compound	case	functional	remark	length of the shortest bond from chlorine to surface tungsten [angstrom]	d_max(Cl–W) to the surface [angstrom]	vertical distance above the highest heavy atom of the adsorbate-free surface [angstrom]
adsorbate-free W(110)	Cl atom (bonded to 3 W of the surface; one of 2 alike) of reacted AlCl3 (split into AlCl (on W) and 2 × Cl (on W)), coverage 0.88 × 10¹⁴ cm⁻²	r²SCAN+rVV10	other products may be lower	2.48	2.58	1.9